First-principles data

| Crystal | Case | Method | Remark | Result |
|---|---|---|---|---|
| Ta(NMe2)5 adsorbed on amorphous HfO2 with 6.7 OH per nm² | coverage 0.84 per nm², intact | RPBE-D3//r2SCAN+rVV10 | not checked against measurements; one small patch, and a learned potential made the glass; a bond of the surface opens | adsorption energy, negative when adsorption is favourable -1.43 eV |
| HN(CH3)2 adsorbed on the Co/Si termination of CoSi2(110) | - | rev-vdW-DF2 | this method missed its lab check | surface binding energy of the adsorbate, E_b (negative if bound) -1.25 eV; formation energy referenced to gas-phase CH4, NH3 and H2 0.64 eV |
| CH3CCH/Ir(111) | - | rev-vdW-DF2 | this method missed its lab check | surface binding energy of the adsorbate, E_b (negative if bound) -3.05 eV; formation energy ΔE_f with respect to gaseous CH4 and H2 1.79 eV |
| AlCl3 adsorption complex on an amorphous SiO2 surface carrying Si-CH3 groups (4.1 groups/nm²) | intact molecule, surface coverage 0.69 nm^-2 | HSE06-D3//r2SCAN+rVV10 | not checked against measurements; one small patch, and a learned potential made the glass; counts from the monomer, though the vapour can be largely dimers | adsorption energy, negative when adsorption is favourable -1.41 eV |
| freestanding MoS2 monolayer with adsorbed SO2 | intact molecule, surface coverage 0.72 nm^-2 | RPBE-D3//r2SCAN+rVV10 | not checked against measurements | adsorption energy, negative when adsorption is favourable -0.23 eV |
| NMe3 adsorbed on Si(100)-(2×1), with one H on each dimer atom | intact molecule, surface coverage 0.85 nm^-2 | ωB97M-V//r2SCAN+rVV10 | not checked against measurements | adsorption energy, negative when adsorption is favourable -0.34 eV |
| SiH2I2 on H-terminated Si0.5Ge0.5(100)-(2×1), with one H per dimer atom | intact molecule, surface coverage 0.82 nm^-2 | HSE06-D3//r2SCAN+rVV10 | not checked against measurements; one random arrangement of the alloy | adsorption energy, negative when adsorption is favourable -0.66 eV |
| TiCl4 on clean RuO2(110) | intact molecule, surface coverage 0.85 nm^-2 | vdW-DF2 | the same calculation in r2SCAN+rVV10 missed its lab check; at best metastable, as a reacted form is lower in r2SCAN+rVV10 | adsorption energy, negative when adsorption is favourable -1.00 eV |